At the hybrid DFT (HSE06) level, a substitutional Li impurity at the Mo site in 2H-molybdenum ditelluride (P6₃/mmc) (1 in 8) (remark: doubtful) shows a net spin moment of the cell of 1 μB.